- In3 Ti5 (P63/mcm), neutral titanium-site vacancy (8-fold site), 32-atom simulation cell: r²SCAN density of states within about 0.4 eV of the Fermi level 1.173 states/eV per atom
- Cr3 Mo1 Ti2 (P4/mmm): HSE06 (remark: doubtful: a missing or small moment may come from starting with too little spin, or none) density of states within about 0.4 eV of the Fermi level 1.039 states/eV per atom
- Al4 Co3 Ni1 (P4/mmm), substitutional copper impurity at the cobalt site (site 2 of 2), 1 in every 12 substituted: MS1 (remark: doubtful) density of states within about 0.4 eV of the Fermi level 0.329 states/eV per atom, spin polarisation near the Fermi level 5.84 %, net spin moment of the cell 3.942 μB, largest spin moment on one atom 1.043 μB
- trilayer nickelate La438, substitutional iron impurity at the nickel site (site 1 of 2), 1 in every 6 substituted: vdW-DF-C09 density of states within about 0.4 eV of the Fermi level 0.359 states/eV per atom, spin polarisation near the Fermi level -51.85 %, net spin moment of the cell 5.661 μB, largest spin moment on one atom 2.900 μB
- Au1 Nb3 (Pm-3n), substitutional manganese impurity at the niobium site, 1 in every 24 substituted: PBEsol density of states within about 0.4 eV of the Fermi level 1.125 states/eV per atom, spin polarisation near the Fermi level -2.62 %, net spin moment of the cell 3.196 μB, largest spin moment on one atom 2.773 μB
- Rh2 Sc1 Zr1 (P4/mmm), substitutional niobium impurity at the scandium site, 1 in every 8 substituted: r²SCAN density of states within about 0.4 eV of the Fermi level 0.663 states/eV per atom
- CsMnAs (P4/nmm), Li substituting for Mn, 1 in 8: HSE06 (remark: doubtful: the cell's symmetry or starting geometry may have kept it from a lower structure) density of states within about 0.4 eV of the Fermi level 0.302 states/eV per atom, spin polarisation near the Fermi level 41.17 %, net spin moment of the cell 3.839 μB
- CsCl-type PdCu, substitutional rhenium impurity at the palladium site, 1 in every 16 substituted: LDA (remark: doubtful) density of states within about 0.4 eV of the Fermi level 0.798 states/eV per atom
- Ga11 Ti5 (P4mm), substitutional cadmium impurity at the gallium site (site 7 of 7), 9.09% Cd substitution: optB88-vdW density of states within about 0.4 eV of the Fermi level 0.435 states/eV per atom
- AgNiTe2 (R-3m): HSE06 density of states within about 0.4 eV of the Fermi level 0.455 states/eV per atom
- La1 Rh1 Sn3 (I4mm), neutral tin-site vacancy (9-fold site), 25-atom simulation cell: r²SCAN+SOC density of states within about 0.4 eV of the Fermi level 0.379 states/eV per atom
- Mg5Y6Bi (Immm), neutral Y vacancy (next to 1 Bi, 7 Mg and 6 Y), 24-atom cell: HSE06 density of states within about 0.4 eV of the Fermi level 0.703 states/eV per atom
- Si1 Sn1 (P2/m), neutral tin self-interstitial, 24-atom simulation cell: LDA density of states within about 0.4 eV of the Fermi level 0.369 states/eV per atom
- Al1 Rh4 (I4/m), substitutional tin impurity at the aluminum site, 16.7% Sn substitution: HSE06 density of states within about 0.4 eV of the Fermi level 0.589 states/eV per atom
- As2 Mn1 Sc3 Zr3 (P31m): MVS density of states within about 0.4 eV of the Fermi level 1.010 states/eV per atom
- La4 N2 Sb1 (P21/m), neutral lanthanum-site vacancy (16-fold site), 28-atom simulation cell: r²SCAN+SOC density of states within about 0.4 eV of the Fermi level 0.558 states/eV per atom